Computed values

Q: What does binary-encounter-Bethe (BEB) theory on Hartree-Fock orbitals with an ωB97M-V threshold give for gaseous Ru(CO)3(py) (name: tricarbonyl(pyridine)ruthenium) (remark: not checked against measurements; Hartree-Fock's electronic state may differ from DFT's)?
A: The peak electron-impact total ionization cross section (TICS) is 25.1 Å² and the E(σ_max) for electron-impact ionization is 84 eV.

Task: estimate the binary-encounter-Bethe (BEB) theory on Hartree-Fock orbitals with an ωB97M-V threshold result for gaseous SiH2Me2 (name: dimethylsilane) (remark: not checked against measurements).
Answer: peak electron-impact total ionization cross section (TICS) 9.81 Å² and E(σ_max) for electron-impact ionization 69 eV

Task: estimate the binary-encounter-Bethe (BEB) theory on Hartree-Fock orbitals with an ωB97M-V threshold result for gaseous Zn(MeCp)2 (name: bis(methylcyclopentadienyl)zinc) (remark: not checked against measurements).
Answer: peak electron-impact total ionization cross section (TICS) 29.7 Å² and E(σ_max) for electron-impact ionization 74 eV

Q: What does binary-encounter-Bethe (BEB) theory on Hartree-Fock orbitals with an ωB97M-V threshold give for gaseous ZnEt(NMe2) (name: (dimethylamido)(ethyl)zinc) (remark: not checked against measurements)?
A: The peak electron-impact total ionization cross section (TICS) is 16.6 Å² and the E(σ_max) for electron-impact ionization is 76 eV.

Q: What does binary-encounter-Bethe (BEB) theory on Hartree-Fock orbitals with an ωB97M-V threshold give for gaseous La(vinyl)Cl2 (name: dichloro(vinyl)lanthanum) (remark: not checked against measurements; Hartree-Fock's electronic state may differ from DFT's)?
A: The peak electron-impact total ionization cross section (TICS) is 16.2 Å² and the E(σ_max) for electron-impact ionization is 69 eV.

Q: What does binary-encounter-Bethe (BEB) theory on Hartree-Fock orbitals with an ωB97M-V threshold give for gaseous LaBr2(NH2) (name: amidodibromolanthanum) (remark: not checked against measurements; Hartree-Fock's electronic state may differ from DFT's)?
A: The peak electron-impact total ionization cross section (TICS) is 15.9 Å² and the E(σ_max) for electron-impact ionization is 64 eV.

Task: estimate the binary-encounter-Bethe (BEB) theory on Hartree-Fock orbitals with an ωB97M-V threshold result for gaseous InF(OH)2 (name: fluorodihydroxoindium) (remark: not checked against measurements).
Answer: peak electron-impact total ionization cross section (TICS) 7.95 Å² and E(σ_max) for electron-impact ionization 106 eV

Task: estimate the binary-encounter-Bethe (BEB) theory on Hartree-Fock orbitals with an ωB97M-V threshold result for gaseous SiF(OH)2 (name: fluorodihydroxosilicon) (remark: not checked against measurements).
Answer: peak electron-impact total ionization cross section (TICS) 6.77 Å² and E(σ_max) for electron-impact ionization 96 eV

Task: estimate the binary-encounter-Bethe (BEB) theory on Hartree-Fock orbitals with an ωB97M-V threshold result for gaseous As(SiH3)3 (name: tris(silyl)arsine) (remark: not checked against measurements).
Answer: peak electron-impact total ionization cross section (TICS) 17.0 Å² and E(σ_max) for electron-impact ionization 58 eV

Task: estimate the binary-encounter-Bethe (BEB) theory on Hartree-Fock orbitals with an ωB97M-V threshold result for gaseous SeO2F2 (name: difluorodioxoselenium) (remark: not checked against measurements).
Answer: peak electron-impact total ionization cross section (TICS) 6.67 Å² and E(σ_max) for electron-impact ionization 112 eV

Task: estimate the binary-encounter-Bethe (BEB) theory on Hartree-Fock orbitals with an ωB97M-V threshold result for gaseous [ZnCl2]2 (name: zinc dichloride dimer) (remark: not checked against measurements).
Answer: peak electron-impact total ionization cross section (TICS) 16.4 Å² and E(σ_max) for electron-impact ionization 78 eV

Task: estimate the binary-encounter-Bethe (BEB) theory on Hartree-Fock orbitals with an ωB97M-V threshold result for gaseous GeMe2(NMe2) (name: (dimethylamido)dimethylgermanium) (remark: not checked against measurements).
Answer: peak electron-impact total ionization cross section (TICS) 17.3 Å² and E(σ_max) for electron-impact ionization 71 eV